Relaxed structures from a DFT study of these cases:
- an O vacancy with added F near the interface of monoclinic HfO2(001) on amorphous SiO2
- an O vacancy near the interface of monoclinic HfO2(001) on amorphous SiO2

They can include metastable forms and reference structures, such as a clean host or a free molecule. Learned potentials proposed many of the starting structures, and made any amorphous part.

A periodic cell (FHf50O177Si39, charge -1), relaxed in r2SCAN:
267
Lattice="11.4649 0 0 0.1224 11.5557 0 0 0 26.6217" pbc="T T T"
O 3.377 11.305 0.018
O 10.561 1.74 0.085
F 2.401 2.17 0.055
O 0.499 4.119 0.102
O 2.838 8.659 0.085
O 7.901 8.812 0.084
O 1.161 6.755 0.174
O 6.247 4.238 0.276
O 9.627 5.343 0.523
O 0.548 9.34 0.501
O 7.344 0.318 0.559
Hf 5.614 11.418 0.746
O 5.377 7.04 0.814
Hf 3.456 6.79 0.981
Hf 9.965 9.023 0.963
Hf 9.097 0.75 1.337
Hf 7.844 4.505 1.263
Hf 0.683 2.237 1.47
Hf 4.917 3.303 1.459
Hf 0.103 5.607 1.574
Hf 2.381 10.1 1.564
O 1.208 0.333 1.745
O 3.629 4.86 1.7
Hf 6.808 7.969 1.673
O 8.221 2.658 1.76
O 5.914 9.742 1.907
O 10.635 7.393 1.995
O 5.503 1.489 2.389
O 10.112 10.661 2.353
O 7.738 6.172 2.478
O 10.461 1.743 2.636
O 0.892 3.951 2.576
O 3.322 8.405 2.555
O 1.777 6.337 2.747
O 8.601 8.657 2.717
O 3.922 11.015 2.68
O 6.32 4.031 2.84
O 3.415 2.789 3.08
O 8.083 0.501 3.231
O 10.283 5.129 3.21
O 1.268 9.773 3.265
O 5.894 7.592 3.513
Hf 0.239 0.162 3.607
Hf 7.195 2.256 3.682
Hf 2.612 4.619 3.67
Hf 9.516 6.969 3.704
Hf 4.869 9.372 3.735
Hf 3.982 1.072 4.015
Hf 10.93 3.272 4.104
Hf 1.792 7.98 4.105
Hf 8.707 10.298 4.074
Hf 6.338 5.708 4.193
O 2.038 0.657 4.51
O 8.872 3.006 4.509
O 4.341 5.358 4.462
O 11.256 7.569 4.546
O 6.686 10.013 4.472
O 5.886 1.321 5.038
O 10.561 10.587 5.037
O 1.391 3.623 5.115
O 8.24 5.942 5.127
O 3.669 8.255 5.144
O 11.19 1.488 5.343
O 4.409 10.727 5.331
O 6.628 3.801 5.393
O 2.073 6.089 5.385
O 8.977 8.393 5.376
O 3.637 2.111 5.865
O 10.543 4.371 5.932
O 1.389 8.992 5.916
O 8.297 11.338 5.903
O 5.968 6.611 6.055
Hf 1.644 1.734 6.266
Hf 8.534 4.046 6.315
Hf 10.88 8.633 6.321
Hf 6.315 10.966 6.28
Hf 3.933 6.361 6.355
Hf 9.938 0.408 6.681
Hf 5.359 2.763 6.705
Hf 3.135 9.665 6.728
Hf 0.794 5.054 6.751
Hf 7.731 7.348 6.783
O 9.012 2.238 7.136
O 4.4 4.549 7.144
O 6.755 9.131 7.109
O 2.212 11.466 7.093
O 11.334 6.858 7.215
O 10.916 10.278 7.641
O 6.238 1.057 7.657
O 1.682 3.359 7.718
O 8.605 5.654 7.765
O 4.029 7.962 7.753
O 0.134 1.288 7.946
O 4.814 10.522 7.929
O 7.051 3.625 7.994
O 2.469 5.928 8.026
O 9.376 8.196 8.032
O 8.843 0.07 8.503
O 4.29 2.426 8.529
O 2.029 9.296 8.499
O 11.174 4.703 8.612
O 6.688 7.03 8.682
Hf 7.943 1.869 8.887
Hf 5.693 8.808 8.929
Hf 1.119 11.115 8.873
Hf 3.339 4.21 8.956
Hf 10.259 6.511 9.047
Hf 4.73 0.6 9.273
Hf 9.404 9.834 9.342
Hf 0.19 2.892 9.355
Hf 7.129 5.2 9.416
Hf 2.516 7.557 9.433
O 2.74 0.227 9.696
O 7.419 9.522 9.734
O 9.667 2.426 9.874
O 5.12 4.884 9.86
O 0.552 7.107 9.909
O 6.614 0.833 10.247
O 11.278 10.12 10.202
O 2.047 3.167 10.304
O 8.985 5.377 10.399
O 4.447 7.727 10.386
O 0.488 0.986 10.544
O 7.358 3.288 10.531
O 5.163 10.225 10.511
O 2.846 5.595 10.626
O 9.711 7.906 10.733
O 4.344 1.619 11.072
O 2.127 8.853 11.1
O 8.989 10.96 11.13
O 11.277 3.875 11.255
Hf 2.341 1.203 11.526
O 6.735 6.121 11.524
Hf 9.24 3.627 11.578
Hf 4.732 5.919 11.611
Hf 7.083 10.452 11.598
Hf 0.132 8.254 11.696
Hf 6.158 2.192 11.783
Hf 10.772 11.534 11.82
Hf 3.866 9.472 11.889
Hf 1.578 4.587 12.021
Hf 8.437 7.024 12.366
O 7.567 8.761 12.385
O 3.059 11.151 12.385
O 5.032 3.846 12.49
O 1.481 6.882 12.557
O 11.027 9.837 12.71
O 9.664 1.65 12.8
O 2.558 2.886 12.845
O 7.23 0.665 12.876
O 7.631 3.072 13.046
O 4.019 7.736 13.01
O 0.715 0.66 13.144
O 9.383 4.932 13.09
O 5.484 10.492 13.089
O 10.505 7.075 13.186
O 3.313 5.403 13.263
Si 4.018 3.088 13.535
O 4.792 1.582 13.615
Si 8.271 1.703 13.64
Si 2.732 6.891 13.579
O 0.51 4.787 13.663
Si 10.615 5.582 13.938
Si 5.043 0.03 14.237
O 1.612 9.82 14.266
O 8.075 6.913 14.356
Si 0.847 11.288 14.456
O 3.894 3.514 15.046
O 10.8 11.035 15.045
O 2.299 7.395 15.065
O 3.949 11.012 15.099
O 8.217 1.673 15.268
O 6.154 0.231 15.385
O 10.417 5.378 15.543
Si 1.605 8.789 15.53
O 8.949 9.125 15.517
O 1.538 0.408 15.712
Si 8.225 7.67 15.75
O 11.515 8.64 15.935
Si 10.343 9.778 15.975
Si 6.902 1.378 16.221
Si 2.909 11.109 16.313
O 6.007 2.733 16.421
O 6.77 7.86 16.414
Si 4.612 3.577 16.475
O 2.433 9.588 16.691
O 4.78 5.154 16.771
O 9.043 6.924 16.97
Si 10.255 5.864 17.072
O 3.54 2.961 17.505
O 10.209 10.332 17.472
O 3.418 0.307 17.586
O 0.16 6.57 17.572
O 7.213 0.776 17.691
O 4.569 7.699 17.657
Si 6.081 8.307 17.788
Si 4.196 6.136 17.926
O 6.305 9.896 17.887
O 2.617 5.967 18.126
O 9.993 4.712 18.232
Si 3.087 1.691 18.375
O 1.507 1.721 18.687
Si 7.032 11.086 18.711
Si 1.202 6.362 18.78
Si 10.06 10.583 19.044
O 6.648 7.675 19.188
O 4.966 5.646 19.259
O 10.745 0.37 19.422
O 8.467 10.686 19.368
O 1.354 7.714 19.632
O 3.986 1.752 19.701
Si 10.683 4.39 19.699
O 0.63 5.191 19.739
Si 0.38 1.475 19.83
O 10.747 9.367 19.87
O 5.961 11.417 19.872
O 11.001 2.836 19.967
Si 6.128 6.417 20.064
O 7.362 5.429 20.337
O 1.802 10.139 20.413
Si 0.723 8.92 20.475
Si 4.822 0.799 20.698
O 9.763 4.839 20.959
O 1.179 1.012 21.184
O 5.445 6.81 21.49
O 3.794 11.536 21.529
O 5.816 1.704 21.578
Si 8.295 5.008 21.592
Si 2.188 11.24 21.555
O 5.166 4.18 21.99
O 0.519 8.5 22.029
O 7.701 3.603 22.209
Si 6.197 3.006 22.437
Si 4.99 5.688 22.573
O 8.247 6.208 22.705
O 1.718 10.599 22.982
O 3.499 5.851 23.101
Si 0.698 9.366 23.389
O 5.964 5.782 23.86
O 10.72 9.883 23.879
O 5.978 2.513 23.974
Si 7.329 6.608 24.009
O 9.95 0.752 24.323
O 6.985 8.159 24.259
O 1.605 4.838 24.38
O 3.52 1.343 24.479
O 11.401 2.89 24.461
O 8.186 10.374 24.453
Si 3.141 5.229 24.568
O 1.281 8.452 24.582
O 10.585 5.369 24.74
Si 9.702 10.782 24.752
Si 4.684 2.438 24.93
O 3.96 3.862 24.908
Si 0.299 4.326 25.115
Si 11.088 1.498 25.178
O 1.023 0.617 25.278
O 8.1 6.065 25.324
Si 7.184 9.407 25.304
Si 2.572 0.818 25.673
O 3.471 6.247 25.715
Si 9.658 6.218 25.747
O 5.865 10.196 25.755
O 10.151 7.717 25.953
Si 1.336 8.246 26.183
O 9.886 10.741 26.367
O 5.001 1.927 26.451

A periodic cell (FHf50O177Si39, charge +1), relaxed in r2SCAN:
267
Lattice="11.4649 0 0 0.1224 11.5557 0 0 0 26.6217" pbc="T T T"
O 10.529 1.77 0.04
O 0.996 6.642 0.091
O 2.802 8.475 0.1
O 7.872 8.84 0.121
O 6.123 4.003 0.221
O 9.634 5.298 0.54
O 0.524 9.268 0.496
O 7.428 0.293 0.607
F 2.726 2.484 0.738
O 5.476 6.959 0.711
Hf 5.702 11.422 0.743
Hf 3.576 6.721 0.95
Hf 9.943 9.016 0.976
Hf 0.753 2.232 1.19
Hf 7.711 4.485 1.173
Hf 9.132 0.799 1.387
Hf 4.724 3.169 1.376
Hf 2.357 10.1 1.431
Hf 0.102 5.554 1.569
O 1.185 0.326 1.685
Hf 6.826 7.94 1.682
O 8.34 2.718 1.761
O 3.661 4.878 1.79
O 5.899 9.7 1.881
O 10.603 7.344 1.967
O 5.524 1.469 2.338
O 7.747 6.143 2.443
O 10.126 10.694 2.366
O 0.908 3.762 2.518
O 3.312 8.385 2.529
O 3.903 11.045 2.5
O 10.812 1.746 2.689
O 1.709 6.285 2.738
O 8.605 8.665 2.712
O 6.299 4.027 2.77
O 10.346 5.123 3.244
O 1.264 9.749 3.193
O 8.149 0.572 3.255
O 3.583 2.859 3.259
O 5.871 7.572 3.482
Hf 0.345 11.553 3.617
Hf 7.155 2.313 3.671
Hf 2.63 4.626 3.686
Hf 9.505 6.971 3.705
Hf 4.832 9.352 3.674
Hf 3.982 1.047 3.99
Hf 10.87 3.353 4.149
Hf 1.791 7.941 4.085
Hf 8.667 10.308 4.083
Hf 6.327 5.678 4.168
O 1.953 0.775 4.346
O 6.656 10.031 4.425
O 8.868 3.038 4.485
O 4.332 5.388 4.464
O 11.243 7.572 4.52
O 5.877 1.316 4.998
O 10.559 10.562 5.005
O 1.325 3.634 5.079
O 8.232 5.932 5.102
O 3.66 8.249 5.122
O 4.351 10.735 5.239
O 11.169 1.466 5.299
O 6.612 3.782 5.353
O 2.067 6.085 5.37
O 8.966 8.393 5.356
O 3.609 2.015 5.883
O 10.511 4.375 5.949
O 1.372 8.989 5.862
O 8.284 11.3 5.904
O 5.969 6.588 6.039
Hf 1.605 1.738 6.263
Hf 8.491 4.059 6.339
Hf 10.868 8.62 6.32
Hf 6.278 10.965 6.256
Hf 3.935 6.361 6.357
Hf 9.916 0.42 6.689
Hf 5.322 2.748 6.697
Hf 3.112 9.653 6.707
Hf 0.789 5.064 6.773
Hf 7.713 7.351 6.78
O 2.142 11.443 7.001
O 8.985 2.239 7.11
O 4.372 4.532 7.113
O 6.726 9.131 7.071
O 11.329 6.859 7.205
O 6.222 1.048 7.626
O 10.891 10.278 7.61
O 1.668 3.347 7.687
O 4.016 7.961 7.738
O 8.591 5.653 7.757
O 0.11 1.292 7.924
O 4.782 10.53 7.872
O 7.029 3.631 7.975
O 2.456 5.92 8.013
O 9.365 8.193 8.021
O 8.842 0.086 8.498
O 4.296 2.438 8.522
O 2.01 9.295 8.464
O 11.174 4.713 8.607
O 6.682 7.041 8.669
Hf 7.928 1.879 8.893
Hf 5.677 8.813 8.915
Hf 1.1 11.114 8.854
Hf 3.336 4.214 8.963
Hf 10.243 6.518 9.062
Hf 4.716 0.599 9.26
Hf 9.39 9.837 9.34
Hf 0.171 2.896 9.361
Hf 7.12 5.21 9.429
Hf 2.506 7.559 9.436
O 2.718 0.257 9.636
O 7.402 9.535 9.709
O 5.113 4.9 9.845
O 9.648 2.447 9.862
O 0.541 7.109 9.899
O 6.605 0.846 10.227
O 11.271 10.133 10.177
O 2.037 3.18 10.285
O 8.986 5.379 10.394
O 4.445 7.74 10.37
O 0.475 0.995 10.528
O 7.347 3.302 10.524
O 5.143 10.241 10.477
O 2.845 5.606 10.619
O 9.701 7.915 10.73
O 4.331 1.615 11.05
O 2.122 8.846 11.078
O 8.98 10.961 11.118
O 11.267 3.874 11.254
Hf 2.328 1.214 11.512
O 6.737 6.128 11.53
Hf 9.231 3.644 11.597
Hf 4.728 5.925 11.62
Hf 7.071 10.466 11.584
Hf 0.127 8.252 11.698
Hf 6.142 2.2 11.777
Hf 10.765 11.543 11.818
Hf 3.866 9.47 11.874
Hf 1.567 4.598 12.028
O 3.026 11.141 12.328
Hf 8.435 7.051 12.41
O 7.546 8.776 12.377
O 5.02 3.856 12.474
O 1.481 6.877 12.547
O 11.017 9.84 12.69
O 9.651 1.657 12.785
O 2.553 2.892 12.835
O 7.218 0.671 12.86
O 7.619 3.077 13.038
O 4.015 7.725 12.991
O 0.707 0.666 13.141
O 9.375 4.94 13.129
O 5.461 10.51 13.063
O 10.513 7.076 13.178
O 3.307 5.399 13.264
Si 4.01 3.104 13.535
O 4.788 1.596 13.595
Si 8.259 1.706 13.633
Si 2.727 6.89 13.578
O 0.501 4.786 13.663
Si 10.619 5.596 13.969
Si 5.036 0.044 14.225
O 1.598 9.83 14.262
O 8.147 6.999 14.407
Si 0.837 11.301 14.461
O 10.786 11.044 15.04
O 3.907 3.521 15.051
O 2.287 7.402 15.055
O 3.927 11.039 15.07
O 8.207 1.671 15.258
O 6.144 0.229 15.377
Si 1.598 8.797 15.526
O 10.491 5.437 15.59
O 1.526 0.41 15.725
O 8.935 9.191 15.704
Si 8.265 7.695 15.841
O 11.51 8.658 15.947
Si 10.372 9.829 16.042
Si 6.9 1.368 16.221
Si 2.908 11.111 16.304
O 6.002 2.717 16.441
Si 4.611 3.569 16.49
O 6.795 7.768 16.496
O 2.445 9.586 16.68
O 4.761 5.142 16.812
O 9.103 6.941 17.039
Si 10.333 5.905 17.134
O 3.534 2.94 17.512
O 10.398 10.444 17.532
O 3.43 0.286 17.586
O 7.236 0.75 17.68
O 0.218 6.645 17.656
O 4.596 7.681 17.74
Si 6.12 8.261 17.862
O 6.397 9.845 17.908
Si 4.222 6.116 17.993
O 2.646 5.973 18.243
O 10.088 4.755 18.309
Si 3.146 1.663 18.397
Si 7.106 11.056 18.706
O 1.593 1.678 18.824
Si 1.25 6.447 18.875
Si 10.158 10.666 19.097
O 5.015 5.598 19.303
O 6.661 7.654 19.288
O 8.557 10.706 19.364
O 10.795 0.451 19.586
O 4.1 1.716 19.689
O 1.465 7.824 19.704
Si 10.738 4.469 19.802
O 0.631 5.352 19.893
O 10.868 9.467 19.943
O 6.037 11.348 19.885
Si 0.455 1.54 19.96
O 11.145 2.932 20.081
Si 6.14 6.382 20.146
O 7.374 5.406 20.458
Si 0.83 9.021 20.542
O 1.931 10.225 20.634
Si 4.965 0.802 20.687
O 9.776 4.844 21.059
O 1.25 1.084 21.36
O 5.996 1.696 21.521
O 3.813 0.055 21.616
O 5.417 6.745 21.569
Si 8.312 4.991 21.706
Si 2.346 11.381 21.671
O 5.181 4.102 22.032
O 0.641 8.661 22.119
O 7.729 3.596 22.358
Si 6.234 2.954 22.489
Si 4.975 5.598 22.626
O 8.241 6.178 22.839
O 3.478 5.713 23.155
O 1.935 10.771 23.324
Si 0.744 9.407 23.517
O 5.924 5.684 23.94
O 5.888 2.363 23.969
O 10.837 10.056 23.966
Si 7.27 6.531 24.11
O 3.458 1.118 24.206
O 9.719 0.791 24.331
O 1.522 4.673 24.27
O 6.901 8.079 24.349
O 10.935 3.068 24.357
O 8.215 10.241 24.444
Si 3.062 5.013 24.565
O 1.296 8.414 24.619
O 10.582 5.552 24.737
Si 2.293 0.198 24.822
Si 9.659 10.803 24.802
Si 4.549 2.182 24.856
O 3.801 3.601 24.907
Si 0.168 4.371 25.025
O 0.905 1.005 25.067
Si 10.861 1.644 25.052
Si 7.16 9.36 25.32
O 8.026 6.005 25.462
O 5.871 10.224 25.737
O 3.366 5.977 25.779
Si 9.609 6.242 25.81
O 10.037 7.769 25.961
O 2.824 10.986 26.136
Si 1.29 8.136 26.214
O 4.883 1.631 26.358
O 9.885 10.769 26.404
O 0.465 4.029 26.614

A periodic cell (FHf50O177Si39, net moment 1 μB), relaxed in r2SCAN:
267
Lattice="11.4649 0 0 0.1224 11.5557 0 0 0 26.6217" pbc="T T T"
O 3.375 11.291 0.013
O 10.575 1.739 0.098
F 2.437 2.164 0.051
O 0.518 4.105 0.107
O 2.841 8.648 0.089
O 7.907 8.811 0.095
O 1.157 6.748 0.186
O 6.273 4.215 0.279
O 9.649 5.339 0.529
O 0.556 9.336 0.506
O 7.371 0.308 0.605
Hf 5.627 11.414 0.742
O 5.389 7.028 0.814
Hf 3.471 6.784 0.974
Hf 9.969 9.023 0.964
Hf 7.863 4.511 1.269
Hf 9.109 0.765 1.365
Hf 0.71 2.243 1.402
Hf 4.926 3.3 1.45
Hf 0.113 5.609 1.586
Hf 2.384 10.093 1.556
O 3.631 4.855 1.703
Hf 6.81 7.971 1.676
O 1.215 0.337 1.766
O 8.291 2.675 1.792
O 5.9 9.737 1.907
O 10.635 7.386 2.005
O 5.517 1.496 2.402
O 10.126 10.677 2.367
O 7.745 6.177 2.48
O 0.87 3.896 2.59
O 3.304 8.401 2.564
O 10.596 1.741 2.7
O 8.604 8.67 2.72
O 3.915 11.014 2.682
O 6.33 4.029 2.837
O 1.765 6.307 2.764
O 3.408 2.78 3.063
O 10.278 5.129 3.221
O 8.117 0.528 3.26
O 1.251 9.757 3.266
O 5.893 7.593 3.516
Hf 0.228 0.073 3.635
Hf 7.184 2.266 3.702
Hf 2.618 4.607 3.674
Hf 9.503 6.986 3.716
Hf 4.859 9.37 3.739
Hf 3.981 1.073 4.009
Hf 1.79 7.957 4.123
Hf 8.69 10.301 4.089
Hf 10.882 3.341 4.154
Hf 6.333 5.711 4.198
O 1.993 0.71 4.458
O 8.868 3.032 4.52
O 4.335 5.348 4.462
O 6.673 10.028 4.467
O 11.251 7.559 4.557
O 5.878 1.321 5.041
O 10.564 10.581 5.033
O 1.348 3.633 5.105
O 8.233 5.946 5.132
O 3.665 8.253 5.15
O 11.187 1.488 5.327
O 4.388 10.735 5.325
O 6.62 3.796 5.396
O 2.072 6.086 5.394
O 8.973 8.399 5.377
O 3.616 2.116 5.847
O 10.519 4.392 5.947
O 1.381 8.989 5.913
O 8.294 11.322 5.917
O 5.961 6.603 6.057
Hf 1.626 1.738 6.28
Hf 10.873 8.625 6.339
Hf 6.299 10.966 6.291
Hf 8.501 4.058 6.35
Hf 3.93 6.358 6.371
Hf 9.926 0.419 6.699
Hf 5.34 2.76 6.714
Hf 3.127 9.661 6.738
Hf 0.791 5.064 6.778
Hf 7.72 7.352 6.797
O 8.998 2.243 7.136
O 4.39 4.546 7.147
O 6.738 9.129 7.104
O 2.19 11.463 7.066
O 11.334 6.862 7.23
O 10.902 10.281 7.635
O 6.226 1.055 7.657
O 1.671 3.357 7.711
O 8.593 5.655 7.775
O 4.019 7.957 7.759
O 0.121 1.29 7.943
O 4.8 10.521 7.925
O 7.036 3.627 8
O 2.459 5.922 8.033
O 9.368 8.195 8.034
O 8.841 0.079 8.509
O 4.273 2.422 8.522
O 2.02 9.298 8.499
O 11.168 4.707 8.617
O 6.681 7.034 8.685
Hf 7.931 1.872 8.904
Hf 5.682 8.809 8.941
Hf 1.108 11.117 8.878
Hf 3.334 4.21 8.973
Hf 10.247 6.515 9.069
Hf 4.719 0.599 9.283
Hf 0.178 2.894 9.369
Hf 7.117 5.205 9.44
Hf 9.395 9.835 9.353
Hf 2.508 7.559 9.451
O 2.726 0.237 9.683
O 7.408 9.531 9.728
O 9.655 2.433 9.873
O 5.11 4.882 9.865
O 0.545 7.102 9.919
O 6.605 0.837 10.25
O 11.273 10.127 10.199
O 2.039 3.172 10.303
O 8.981 5.378 10.407
O 4.443 7.731 10.389
O 0.478 0.99 10.544
O 7.35 3.29 10.539
O 5.151 10.23 10.512
O 2.842 5.6 10.635
O 9.704 7.913 10.73
O 4.333 1.622 11.068
O 2.123 8.846 11.105
O 8.982 10.958 11.133
O 11.269 3.869 11.26
Hf 2.329 1.206 11.532
O 6.727 6.115 11.522
Hf 9.232 3.623 11.595
Hf 4.721 5.916 11.631
Hf 7.074 10.455 11.605
Hf 0.126 8.249 11.71
Hf 6.147 2.192 11.795
Hf 10.766 11.535 11.829
Hf 3.866 9.468 11.9
Hf 1.568 4.589 12.036
Hf 8.427 7.023 12.382
O 7.549 8.758 12.377
O 3.047 11.147 12.368
O 5.022 3.849 12.495
O 1.476 6.878 12.569
O 11.017 9.834 12.707
O 9.655 1.653 12.799
O 2.552 2.887 12.848
O 7.225 0.664 12.878
O 4.017 7.719 13.007
O 0.712 0.659 13.144
O 7.622 3.069 13.053
O 9.371 4.931 13.099
O 5.472 10.496 13.091
O 10.496 7.071 13.183
O 3.302 5.396 13.275
Si 4.01 3.091 13.546
O 4.788 1.585 13.611
Si 8.264 1.7 13.649
Si 2.726 6.887 13.593
O 0.495 4.783 13.666
Si 10.603 5.581 13.949
Si 5.038 0.034 14.245
O 1.609 9.823 14.266
O 8.071 6.919 14.361
Si 0.845 11.292 14.464
O 10.794 11.035 15.04
O 3.891 3.511 15.058
O 2.3 7.401 15.073
O 3.938 11.023 15.097
O 8.215 1.669 15.273
O 6.152 0.232 15.388
Si 1.603 8.795 15.536
O 8.947 9.125 15.519
O 10.414 5.386 15.55
O 1.532 0.413 15.718
Si 8.22 7.674 15.76
O 11.512 8.643 15.934
Si 10.34 9.782 15.978
Si 6.9 1.376 16.231
Si 2.906 11.116 16.321
O 6.007 2.732 16.425
O 6.763 7.862 16.415
Si 4.614 3.578 16.487
O 2.43 9.594 16.694
O 4.785 5.155 16.779
O 9.037 6.925 16.977
Si 10.252 5.868 17.084
O 3.543 2.964 17.518
O 10.211 10.34 17.473
O 3.421 0.313 17.59
O 0.154 6.578 17.584
O 7.213 0.772 17.697
O 4.567 7.7 17.664
Si 6.079 8.306 17.793
Si 4.196 6.137 17.932
O 6.306 9.895 17.891
O 2.615 5.967 18.119
O 9.994 4.71 18.237
Si 3.091 1.693 18.387
O 1.512 1.718 18.702
Si 7.035 11.081 18.718
Si 1.204 6.358 18.784
Si 10.063 10.579 19.048
O 6.651 7.672 19.19
O 4.96 5.649 19.271
O 10.751 0.362 19.434
O 8.471 10.68 19.372
O 1.36 7.703 19.647
O 3.994 1.748 19.711
Si 10.689 4.384 19.701
O 0.638 5.179 19.737
Si 0.381 1.47 19.841
O 10.751 9.358 19.866
O 5.966 11.409 19.881
O 10.999 2.83 19.977
Si 6.132 6.414 20.067
O 7.365 5.424 20.342
O 1.804 10.133 20.425
Si 0.723 8.914 20.477
Si 4.826 0.791 20.705
O 9.774 4.843 20.962
O 1.179 1.007 21.198
O 5.46 6.804 21.502
O 3.797 11.531 21.538
O 5.822 1.689 21.593
Si 8.304 5.002 21.589
Si 2.192 11.235 21.561
O 5.181 4.168 22.003
O 0.511 8.501 22.035
O 7.717 3.594 22.208
Si 6.216 2.995 22.437
Si 5.006 5.678 22.576
O 8.257 6.196 22.714
O 1.726 10.595 22.996
O 3.514 5.832 23.11
Si 0.706 9.362 23.392
O 5.971 5.773 23.875
O 10.737 9.882 23.909
O 6.006 2.506 23.983
Si 7.338 6.595 24.013
O 9.943 0.75 24.338
O 6.993 8.147 24.273
O 1.633 4.793 24.386
O 3.545 1.335 24.475
O 11.371 2.9 24.468
O 8.197 10.366 24.465
Si 3.164 5.207 24.572
O 1.286 8.438 24.585
O 10.622 5.394 24.753
Si 9.71 10.777 24.766
Si 4.714 2.426 24.931
O 3.99 3.852 24.946
Si 0.311 4.326 25.114
Si 11.084 1.5 25.173
O 1.03 0.639 25.287
O 8.115 6.059 25.333
Si 7.195 9.397 25.306
Si 2.59 0.806 25.656
O 3.466 6.235 25.721
Si 9.672 6.222 25.753
O 5.884 10.201 25.764
O 10.156 7.723 25.968
Si 1.338 8.237 26.182
O 9.89 10.748 26.387
O 5.025 1.903 26.456
